Computed values

Formula & Case & Method & Remark & Binding energy per atom relative to isolated adatoms (positive = bound) [eV] & Average binding energy per atom of the supported cluster, free-atom reference (positive = bound) [eV] & E$_{frag}$ (2 + 2 atoms, fragments adsorbed) [eV] \\
\hline
4-atom In nanocluster on a bare rutile TiO$_2$(110) support & lowest total energy among the structures sampled, no cluster-surface reaction & HSE06+D3(BJ)//r2SCAN+rVV10 & the same calculation in r2SCAN+rVV10 missed its lab check; a larger cell may hold a lower, longer shape; the program warned about an electronic state; depends on the slab's thickness & -0.15 & 2.24 & -0.43 \\